Calculations on YZr₂Ru in #71 with r2SCAN yield an EFG Vzz (Ru) of 6.03 ×10²¹ V/m², an asymmetry parameter of the electric field gradient at Ru of 0.83, a Ru quadrupolar coupling magnitude of 67.1 MHz and a maximum ruthenium nuclear quadrupole resonance (NQR) frequency of 18.2 MHz.

With r2SCAN, we obtain for MgPt₃O₆ in #65 an energy spacing of the two uppermost valence bands of 1.20 eV.

Calculations on La₂YCuTe₅ in #36 with r²SCAN+rVV10 yield an elastic constant C44 of 25.2 GPa, an elastic constant C55 of 41.4 GPa and an elastic constant C66 of 29.0 GPa.

Calculations on SrI2 in Pnma with r²SCAN+rVV10 yield an elastic constant C11 of 33.0 GPa, an elastic constant C12 of 13.2 GPa, an elastic constant C13 of 12.6 GPa, an elastic constant C22 of 24.7 GPa, an elastic constant C23 of 12.2 GPa and an elastic constant C33 of 41.6 GPa.

Calculations on Ra₄CaSe₅ in #166 with r²SCAN+rVV10 yield an EFG Vzz (Ca) of 1.22 ×10²¹ V/m², an asymmetry parameter of the electric field gradient at Ca of 0.00, a Ca quadrupolar coupling magnitude of 1.21 MHz and a maximum calcium nuclear quadrupole resonance (NQR) frequency of 0.258 MHz.

Calculations on TaVNiPt in #47 with r2SCAN yield a number of electrons in occupied 5d states per Pt atom of 8.8 and a platinum 5d band centre (filled states only, Fermi level at zero) of -4.58 eV.

Calculations on Zr2CuGe2 in C2/m with r2SCAN yield a R at λ = 450 nm of 46 %, a R at λ = 550 nm of 50 %, a R at λ = 633 nm of 50 % and a R at λ = 650 nm of 49 %.

Calculations on C₇H₄BrN₃O₂ in #14 with r²SCAN+rVV10 yield a minimum hydrogen–nitrogen bond distance d_min of 1.01 Å, a minimum carbon–hydrogen bond distance d_min of 1.08 Å, a minimum carbon–nitrogen bond distance d_min of 1.16 Å, a minimum oxygen–nitrogen bond distance d_min of 1.23 Å, a distance between nearest carbon atoms of 1.37 Å and a minimum carbon–bromine bond distance d_min of 1.89 Å.

Calculations on KTh2V3O12 in C2/c with r2SCAN yield a minimum vanadium–oxygen bond distance d_min of 1.69 Å, a minimum thorium–oxygen bond distance d_min of 2.36 Å and a minimum potassium–oxygen bond distance d_min of 2.79 Å.

Calculations on MgAg₆Zn in #123 with r2SCAN yield a distance between nearest silver atoms of 2.85 Å, a minimum silver–zinc bond distance d_min of 2.86 Å and a minimum magnesium–silver bond distance d_min of 2.89 Å.

Calculations on Co2IrNb4Se12 in C2/m with r²SCAN+rVV10 yield an average atomic basin volume of cobalt from Bader analysis of 11.1 Å^3, an average atomic basin volume of iridium from Bader analysis of 19.9 Å^3, an average atomic basin volume of niobium from Bader analysis of 12.9 Å^3 and an average atomic basin volume of selenium from Bader analysis of 25.6 Å^3.

Calculations on KTiIO₆ in #149 with r2SCAN yield a theoretical direct gap Eg^dir of 2.77 eV and a theoretical SOC-corrected band gap of 2.58 eV.

Calculations on Ag2BiCl6 in P42/mnm with HSE06 yield a theoretical band gap in one spin channel of 4.23 eV.

Calculations on MgMn₄Si₈O₂₂ in #2 with r²SCAN+U yield an effective mass of holes at 9° to the c-axis of 50 m_0.

Calculations on Li₃Ni₂SbO₆ in #12 with r²SCAN+U yield an elastic constant C44 of 46.6 GPa, an elastic constant C55 of 49.7 GPa, an elastic constant C66 of 97.2 GPa, an elastic constant C15 of 21.1 GPa, an elastic constant C25 of -18.9 GPa and an elastic constant C35 of 2.3 GPa.

With HSE06, we obtain for Cu₃BrCl₃ in #176 a theoretical band gap in one spin channel of 3.84 eV.